We ran PBEsol on tetragonal Rb5AuI4 [I4/mmm] (on the lattice of Cs5AuI4) (remark: without LO-TO splitting) and found that its highest Γ-point phonon frequency is 75 cm⁻¹.